Computed values

Ca2SnTeO6 (C2/m) by SevenNet-l3i5 (machine-learned potential) (remark: without LO-TO splitting) → ω_max(Γ) 620 cm⁻¹